First-principles data

BEEF-vdW gives AgCu2PS4 (Pmn21) a calculated max. energy gap near E<sub>F</sub> of 1.129 eV and a calculated occupied-unoccupied gap of 1.129 eV.